Simulation summary

GaAl2AsSb2 in P3m1, selenium-on-antimony substitution (next to 1 Al and 3 Ga), substitution level 1/8 / GGA-PBE (remark: doubtful) / total magnetization of the cell 0.204 μB / largest local spin magnetic moment μ_spin 0.015 μB
WMoSTe3 in P3m1, chlorine-on-sulfur substitution, +2.4% biaxial strain in the (0001) plane (indexed on the ordered cell), 1 in 4 / r²SCAN (remark: doubtful) / total magnetization of the cell 1 μB
BN in P-6m2, neutral boron vacancy defect (site 2 of 2), 36-atom supercell / r²SCAN+rVV10 / total magnetization of the cell 3 μB / largest local spin magnetic moment μ_spin 0.598 μB
HfTiS4 in P-3m1, Sb substituting for Hf, 25% Sb / vdW-DF2 (remark: doubtful: the moment doesn't fit the electron count, so bands are partly filled on this k-mesh) / total magnetization of the cell 0.553 μB / largest local spin magnetic moment μ_spin 0.079 μB
MgZnO2 in P3m1, nitrogen-on-oxygen substitution (site 4 of 6), 5.56% N doping / GGA-PBEsol (remark: doubtful: the moment doesn't fit the electron count, so bands are partly filled on this k-mesh) / total magnetization of the cell 0.840 μB / largest local spin magnetic moment μ_spin 0.293 μB
Ga2SeS in P-6m2, tin-on-gallium substitution (next to 1 Ga and 3 Se), substitution level 1/16 / PBE+D3(BJ) (remark: doubtful: the moment doesn't fit the electron count, so bands are partly filled on this k-mesh) / total magnetization of the cell 0.541 μB / largest local spin magnetic moment μ_spin 0.030 μB
Al2BN3, neutral aluminum vacancy defect in a sheet, 24-atom supercell / GGA-PBEsol / total magnetization of the cell 3 μB / largest local spin magnetic moment μ_spin 0.414 μB
Zn2SeTe in R3m, neutral zinc vacancy defect (next to 1 Se and 3 Te), 28-atom supercell / GGA-PBE (remark: doubtful: the moment doesn't fit the electron count, so bands are partly filled on this k-mesh) / total magnetization of the cell 0.743 μB / largest local spin magnetic moment μ_spin 0.169 μB
W2MoS3Se3, bromine-on-sulfur substitution (site 2 of 3) in a sheet, substitution level 1/9 / r²SCAN / total magnetization of the cell 1 μB / largest local spin magnetic moment μ_spin 0.489 μB
cubic Mg2Si, neutral magnesium vacancy defect, 24-atom supercell / r²SCAN (remark: doubtful) / total magnetization of the cell 0.294 μB / largest local spin magnetic moment μ_spin 0.019 μB
In3P2As in P3m1, neutral phosphorus vacancy defect (site 1 of 2), 24-atom supercell / r²SCAN (remark: doubtful: the moment doesn't fit the electron count, so bands are partly filled on this k-mesh) / total magnetization of the cell 0.775 μB / largest local spin magnetic moment μ_spin 0.068 μB
Ti5SiN8 in I-4, gallium-on-titanium substitution (site 1 of 2), substitution level 1/10 / mBJ / total magnetization of the cell 1 μB / largest local spin magnetic moment μ_spin 0.100 μB
ScGa2AlN4 in P-42m, cadmium-on-aluminum substitution, substitution level 1/4 / PW91 / total magnetization of the cell 0.993 μB / largest local spin magnetic moment μ_spin 0.103 μB
MnGa2S4 in I-4, neutral Ga vacancy (site 2 of 2), 35-atom cell / GGA-PBEsol / total magnetization of the cell 22 μB / largest local spin magnetic moment μ_spin 4.061 μB
HgI2-type ZnCl2, antimony-on-zinc substitution, substitution level 1/8 / PBE+D3(BJ) / total magnetization of the cell 1 μB / largest local spin magnetic moment μ_spin 0.332 μB
CO2 in Ima2, P substituting for O (site 2 of 3), 12.5% P / DFT-LDA / total magnetization of the cell 1 μB / largest local spin magnetic moment μ_spin 0.773 μB